Simulation summary

barium copper gold fluoride (BaCuAuF6) (C2)
functional: SevenNet-0 (machine-learned potential)
remark: without LO-TO splitting
highest zone-center phonon: 521 cm-1

TaNi2Al intermetallic (P4/mmm)
functional: PET-OMat-S (machine-learned potential)
remark: without LO-TO splitting
highest zone-center phonon: 312 cm-1

AlIn4As4Sb (R3m)
functional: PET-MAD-S 1.6 (machine-learned potential)
remark: without LO-TO splitting
highest zone-center phonon: 353 cm-1

hafnium telluride (HfTe) (I4_1md), +4.5% [110]/[001] shear strain
functional: MACE-MPA-0 (machine-learned potential)
remark: without LO-TO splitting
highest zone-center phonon: 167 cm-1